{"compound": "an O vacancy holding two H in amorphous Ga-Zn oxide (Ga:Zn = 5:1)", "system": "mean over sites", "method": "HISS + transition-state theory with r²SCAN prefactors", "remark": "a learned potential made the glass; not checked against measurements", "lg of the lowest-barrier 2 metal–H → H2 rate in s⁻¹, 0 charge state, 100 °C": -7.8, "lg of the lowest-barrier 2 metal–H → H2 rate in s⁻¹, 0 charge state, 250 °C": -1.8, "lg of the lowest-barrier 2 metal–H → H2 rate in s⁻¹, 0 charge state, 400 °C": 1.5}
{"compound": "interstitial N2 molecule in amorphous In-Ga-Zn oxide (In:Ga:Zn = 1:3:2)", "system": "mean over sites beside voids", "method": "DD-PBE0 + transition-state theory with r²SCAN prefactors", "remark": "a learned potential made the glass; not checked against measurements; a lower hop is often missed; one hop doesn't show how mobile it is", "log10 of the lowest-barrier hop rate per second for N2 migration, charge 0, at 100 °C": -13.9, "log10 of the lowest-barrier hop rate per second for N2 migration, charge 0, at 250 °C": -6.3, "log10 of the lowest-barrier hop rate per second for N2 migration, charge 0, at 400 °C": -2.0}
{"compound": "O vacancy with one H inside, in amorphous InTaO (cation ratio In:Ta = 5:1)", "system": "average over sites", "method": "HSE06 + transition-state theory with r²SCAN prefactors", "remark": "a learned potential made the glass; not checked against measurements; in r2SCAN it would probably ionise first at some sites", "lg(k/s⁻¹) at 100 °C of the lowest-barrier reaction turning metal-bound H into hydroxyl, q = +1": -2.2, "lg(k/s⁻¹) at 250 °C of the lowest-barrier reaction turning metal-bound H into hydroxyl, q = +1": 2.2, "lg(k/s⁻¹) at 400 °C of the lowest-barrier reaction turning metal-bound H into hydroxyl, q = +1": 4.6}
{"compound": "interstitial O in amorphous In-Ga-Zn-O with an In:Ga:Zn atomic ratio of 5:1:6", "system": "average over sites", "method": "HISS + transition-state theory with r²SCAN prefactors", "remark": "a learned potential made the glass; not checked against measurements; it may sooner change its charge at some sites; a lower hop is often missed", "log10 of the excess O²⁻ hopping rate in s⁻¹ over the lowest barrier, charge state -2, at 100 °C": 1.8, "log10 of the excess O²⁻ hopping rate in s⁻¹ over the lowest barrier, charge state -2, at 250 °C": 4.9, "log10 of the excess O²⁻ hopping rate in s⁻¹ over the lowest barrier, charge state -2, at 400 °C": 6.7}
{"compound": "oxygen interstitial (O_i) in a-InGaZnO4 quenched at a rate of 270 K/ps", "system": "average over sites", "method": "HSE06 (relaxed in HSE06) + transition-state theory with r²SCAN prefactors", "remark": "a learned potential made the glass; not checked against measurements; it may sooner change its charge at most sites; a lower hop is often missed", "log₁₀(k/s⁻¹) for lowest-barrier transfer of the O–O bond to a new O pair, q = 0, 100 °C": -5.9, "log₁₀(k/s⁻¹) for lowest-barrier transfer of the O–O bond to a new O pair, q = 0, 250 °C": -0.5, "log₁₀(k/s⁻¹) for lowest-barrier transfer of the O–O bond to a new O pair, q = 0, 400 °C": 2.5}
{"compound": "an O vacancy holding one H in amorphous In-W oxide (In:W = 14:1)", "system": "mean over sites", "method": "HISS + transition-state theory with r²SCAN prefactors", "remark": "a learned potential made the glass; not checked against measurements; only 4 of 12 sites gave a value; in r2SCAN it would probably ionise first at some sites", "log10 of the lowest-barrier hop's rate per second (charge +1, the O about the H rearrange, at 100 °C)": 5.4, "log10 of the lowest-barrier hop's rate per second (charge +1, the O about the H rearrange, at 250 °C)": 7.6, "log10 of the lowest-barrier hop's rate per second (charge +1, the O about the H rearrange, at 400 °C)": 8.8}
{"compound": "H_i defect in amorphous In-Sn oxide, cation ratio In:Sn = 9:1", "system": "average over sites", "method": "HSE06 + transition-state theory with r²SCAN prefactors", "remark": "a learned potential made the glass; not checked against measurements", "log10(k/s⁻¹) for the lowest-barrier proton transfer between O atoms at 100 °C, q = +1": 6.1, "log10(k/s⁻¹) for the lowest-barrier proton transfer between O atoms at 250 °C, q = +1": 8.1, "log10(k/s⁻¹) for the lowest-barrier proton transfer between O atoms at 400 °C, q = +1": 9.2}
{"compound": "one F atom replacing one O atom in amorphous In-Ga-Zn oxide (In:Ga:Zn atomic ratio 1:1:2)", "system": "average over sites", "method": "HISS + transition-state theory with r²SCAN prefactors", "remark": "a learned potential made the glass; not checked against measurements; a lower hop is often missed; one hop doesn't show how mobile it is", "log₁₀(k/s⁻¹) for the lowest-barrier F hop to another site, q = +1, 100 °C": -10.0, "log₁₀(k/s⁻¹) for the lowest-barrier F hop to another site, q = +1, 250 °C": -3.3, "log₁₀(k/s⁻¹) for the lowest-barrier F hop to another site, q = +1, 400 °C": 0.4}
{"compound": "interstitial F in amorphous In-Ga oxide (In:Ga = 1:5)", "system": "mean over sites", "method": "HSE06 + transition-state theory with r²SCAN prefactors", "remark": "a learned potential made the glass; not checked against measurements; a lower hop is often missed; one hop doesn't show how mobile it is", "log₁₀(k/s⁻¹) for the lowest-barrier F hop to another site, q = -1, 100 °C": 0.5, "log₁₀(k/s⁻¹) for the lowest-barrier F hop to another site, q = -1, 250 °C": 4.1, "log₁₀(k/s⁻¹) for the lowest-barrier F hop to another site, q = -1, 400 °C": 6.0}
{"compound": "an O vacancy holding one H in amorphous In-La oxide (In:La = 5:1)", "system": "mean over sites", "method": "HSE06 + transition-state theory with r²SCAN prefactors", "remark": "a learned potential made the glass; not checked against measurements; in r2SCAN it would probably ionise first at some sites", "log10 rate constant (s⁻¹) at 100 °C for M–H → M′–H transfer over the lowest barrier, q = +1": -17.3, "log10 rate constant (s⁻¹) at 250 °C for M–H → M′–H transfer over the lowest barrier, q = +1": -8.5, "log10 rate constant (s⁻¹) at 400 °C for M–H → M′–H transfer over the lowest barrier, q = +1": -3.6}
{"compound": "an interstitial N2 molecule in amorphous In-Zn oxide (In:Zn = 1:3)", "system": "mean over sites beside voids", "method": "r²SCAN + transition-state theory", "remark": "a learned potential made the glass; not checked against measurements; a lower hop is often missed; one hop doesn't show how mobile it is", "log10 of the lowest-barrier hop rate per second for N2 migration, charge 0, at 100 °C": -6.2, "log10 of the lowest-barrier hop rate per second for N2 migration, charge 0, at 250 °C": -0.7, "log10 of the lowest-barrier hop rate per second for N2 migration, charge 0, at 400 °C": 2.4}
{"compound": "interstitial H in amorphous In-Mg-Zn-O with an In:Mg:Zn atomic ratio of 3:1:2", "system": "average over sites", "method": "DD-PBE0 + transition-state theory with r²SCAN prefactors", "remark": "a learned potential made the glass; not checked against measurements", "log10(k/s⁻¹) for the lowest-barrier proton transfer between O atoms at 100 °C, q = +1": 6.4, "log10(k/s⁻¹) for the lowest-barrier proton transfer between O atoms at 250 °C, q = +1": 8.1, "log10(k/s⁻¹) for the lowest-barrier proton transfer between O atoms at 400 °C, q = +1": 9.1}